First-principles data

We ran DFT-r2SCAN on Pd3Ge in Pnma and found that its interband ε$_2$ at 3 eV is 12 and its interband ε$_2$ at 5 eV is 6.9.
We ran r2SCAN+rVV10 on Li$_2$ZrBr$_6$ in P$\bar{3}$1m and found that its Bader partial charge averaged over Li sites is 0.91 e, its Bader partial charge averaged over Zr sites is 2.28 e and its Bader partial charge averaged over Br sites is -0.68 e.
We ran r2SCAN+rVV10 on KCuSnCl$_6$ in P$\bar{3}$1c and found that its K 3p orbital occupancy per atom is 6.0, its band center ε_3p − E$_{VBM}$ of occupied K states is -13.72 eV, its Cu 3d orbital occupancy per atom is 9.8, its band center ε_3d − E$_{VBM}$ of occupied Cu states is -0.52 eV, its Sn 5s orbital occupancy per atom is 0.9 and its band center ε_5s − E$_{VBM}$ of occupied Sn states is -8.67 eV.
We ran DFT-r2SCAN on TiPd$_7$Cu$_4$ in P$\bar{3}$m1 and found that its interband ε$_2$ at 0.5 eV is 78, its interband ε$_2$ at 0.75 eV is 51, its interband ε$_2$ at 1 eV is 42, its interband ε$_2$ at 1.25 eV is 36, its interband ε$_2$ at 1.5 eV is 42 and its interband ε$_2$ at 2 eV is 27.
We ran DFT-r2SCAN on Rh<sub>2</sub>Si<sub>2</sub>Tb in I4/mmm (remark: 4f levels left out) and found that its theoretical E$_{gap}$ is 0.0 eV.
When Nb4VS8 in P63/mmc is calculated with DFT-r2SCAN, the V magnetic moment is 1.77 Bohr magnetons.
When Pd$_4$BiSb in C2/m is calculated with DFT-r2SCAN, the (ρλ)_max (worst transport axis) is 12.4 ×10⁻¹⁶ Ω m².
When Sr3Pd2Au2Sn4 in Immm is calculated with DFT-r2SCAN, the mean atomic volume is 27 Å3/atom.
We ran DFT-r2SCAN on MnCoGe$_4$ in I4/m and found that its principal component of the electric field gradient at the cobalt site is -1.09 ×10²¹ V/m², its asymmetry parameter of the electric field gradient at Co is 0.00, its abs(C$_Q$) for Co is 11.1 MHz, its Co NQR frequency ν$_{NQR}$ (highest line) is 2.37 MHz, its principal component of the electric field gradient at the germanium site is -5.64 ×10²¹ V/m² and its asymmetry parameter of the electric field gradient at Ge is 0.82.
We ran DFT-r2SCAN on the Mössbauer signal from 193Ir nuclei in IrSbTe in Pca2$_1$ and found that its chemical isomer shift of Ir relative to iridium metal is -0.65 mm/s.
We ran DFT-r2SCAN on Sr$_2$Pd$_3$Zn$_5$ in Ibam and found that its enthalpy of formation is -0.5 eV atom⁻¹.
We ran DFT-r2SCAN on CaAgAu$_2$Zn$_2$ in P$\bar{3}$m1 and found that its mean atomic volume is 19 Å3/atom.
When Ag$_2$Br$_6$Cl in C2/c is calculated with r2SCAN+rVV10, the mean atomic volume is 29 Å3/atom.
We ran DFT-r2SCAN on Ag$_2$MoO$_4$ in Cm and found that its average electron effective mass is 0.92 m₀.
We ran r2SCAN+U on Sr2NiF8 in C2/m and found that its energy above hull (E$_{hull}$) is 52 meV atom⁻¹ and its volumetric mass density is 4.01 g cm⁻³.
We ran r2SCAN+rVV10 shifted to the HSE06 gap on C$_4$H$_6$CoN$_{14}$ in P$\bar{1}$ and found that its energy at which direct absorption first reaches 1 per micrometre is 3.64 eV, its theoretical energy difference ΔE (absorption onset minus band gap) is 0.02 eV, its energy at which direct absorption first reaches 10 per micrometre is 4.00 eV, its α at 589 nm (direct transitions only) is 0.00 per μm and its ideal solar cell efficiency for a 0.5 μm thick absorber with direct absorption only is 0.7 %.